crystal	case	method	remark	result
a-Si3N4 with 4.3 NH2/nm² and 4.3 NH/nm²	reaction Ru(tmm)(CO)3 → Ru(tmm)(CO)2* + CO (Ru(tmm)(CO)3 = tricarbonyl(trimethylenemethane)ruthenium) at a full inhibitor layer of 1,2,4-triazole (bound by triazole + NH2* → C2H2N3* + NH3; 3.4 per nm²), less one molecule per cell,, cell footprint 1.16 nm², gas pressure set to 10 Pa	transition-state theory on rev-vdW-DF2//r2SCAN+rVV10	not checked against measurements; its edge-sharing tetrahedra may be unusually reactive; one patch of a glass that a learned potential made; the slab has a lower form; with estimated vibrations	lg(r_net / s⁻¹) per site, competing pathways excluded, T = 150 °C -16.8; lg(r_net / s⁻¹) per site, competing pathways excluded, T = 250 °C -13.7; lg(r_net / s⁻¹) per site, competing pathways excluded, T = 350 °C -11.5
bare W(110)	reaction phenol → OPh* + H* (by O-H scission), 1.13 nm² cell, gas at 10 Pa	transition-state theory on rev-vdW-DF2//r2SCAN+rVV10	this method missed its lab check on sticking probabilities	lg(r_net / s⁻¹) per site, competing pathways excluded, T = 150 °C 4.4; lg(r_net / s⁻¹) per site, competing pathways excluded, T = 250 °C 4.4; lg(r_net / s⁻¹) per site, competing pathways excluded, T = 350 °C 4.3; lg(r_net / s⁻¹) per site, competing pathways excluded, T = 450 °C 4.3
Ru (0001), bare	reaction [C8H10N]* + Hf(NMe2)4 → NMe2* + [C8H10N]Hf(NMe2)3* (Hf(NMe2)4 = tetrakis(dimethylamido)hafnium) at a full inhibitor layer of N,N-dimethylaniline (bound by PhNMe2 → C8H10N* + ½ H2; 1.9 per nm²), cell footprint 1.57 nm², gas pressure set to 10 Pa	transition-state theory on r2SCAN+rVV10	not checked against measurements; a structure isn't fully relaxed; from a constrained structure, not a true saddle; the final products' energy is unknown; with estimated vibrations	lg(r_net / s⁻¹) per site, competing pathways excluded, T = 150 °C -42.0; lg(r_net / s⁻¹) per site, competing pathways excluded, T = 250 °C -35.3; lg(r_net / s⁻¹) per site, competing pathways excluded, T = 350 °C -30.7
bare (100) face of TiN	reaction [C4H9S]* + WCl5 → Cl* + [C4H9S]WCl4 at a full inhibitor layer of butanethiol (bound by BuSH → C4H9S* + ½ H2; 5.6 per nm²), less one molecule per cell,, cell footprint 1.78 nm², gas pressure set to 10 Pa	transition-state theory on r2SCAN+rVV10	not checked against measurements; from a constrained structure, not a true saddle; in the adsorbed product the ligand only bridges to the surface; its electronic state is in doubt; other bonds change too; the reference layer relaxed to a lower form; the top may be a constrained point on the way into the layer; with estimated vibrations	lg(r_net / s⁻¹) per site, competing pathways excluded, T = 250 °C -2.5; lg(r_net / s⁻¹) per site, competing pathways excluded, T = 400 °C -2.2; lg(r_net / s⁻¹) per site, competing pathways excluded, T = 550 °C -2.0
amorphous Al2O3 surface bearing 7.2 OH groups per nm²	reaction AlMe2(OiPr) → AlC5H13O(H)* (in which the surface's O-H bond parts, with what it took from the surface in brackets; AlMe2(OiPr) = isopropoxodimethylaluminium), cell footprint 1.11 nm², gas pressure set to 10 Pa	transition-state theory on HSE06-D3(BJ)//r2SCAN+rVV10	r2SCAN+rVV10 missed its lab check on sticking probabilities; includes a surface proton's move; no saddle was found; one patch of a glass that a learned potential made; the product can fall back, so it assumes a further step that takes 1 s; the slab has a lower form	lg(r_net / s⁻¹) per site, competing pathways excluded, T = 150 °C 1.0; lg(r_net / s⁻¹) per site, competing pathways excluded, T = 250 °C 0.9; lg(r_net / s⁻¹) per site, competing pathways excluded, T = 350 °C 0.9; lg(r_net / s⁻¹) per site, competing pathways excluded, T = 450 °C 0.7
amorphous SiO2 surface bearing 4.1 OH groups per nm²	reaction O-H* + MoO2Br2 → O-MoO2Br* + HBr at a full inhibitor layer of acetic acid (bound by AcOH + OH* → C2H3O2* + H2O; 3.4 per nm²), cell footprint 1.45 nm², gas pressure set to 10 Pa	transition-state theory on optB88-vdW//r2SCAN+rVV10	not checked against measurements; one patch of a glass that a learned potential made; the slab has a lower form; with estimated vibrations	lg(r_net / s⁻¹) per site, competing pathways excluded, T = 250 °C -6.7; lg(r_net / s⁻¹) per site, competing pathways excluded, T = 400 °C -5.4; lg(r_net / s⁻¹) per site, competing pathways excluded, T = 550 °C -4.6
amorphous HfO2 surface bearing 6.7 OH groups per nm²	reaction HfCl4 → HfCl3* + Cl* at a full inhibitor layer of iodoethane (bound by EtI → C2H5* + I*; 1.7 per nm²), cell footprint 1.19 nm², gas pressure set to 10 Pa	transition-state theory on rev-vdW-DF2//r2SCAN+rVV10	not checked against measurements; one patch of a glass that a learned potential made; the product can fall back, so it assumes a further step that takes 1 s; with estimated vibrations	lg(r_net / s⁻¹) per site, competing pathways excluded, T = 150 °C -6.0; lg(r_net / s⁻¹) per site, competing pathways excluded, T = 250 °C -5.7; lg(r_net / s⁻¹) per site, competing pathways excluded, T = 350 °C -6.9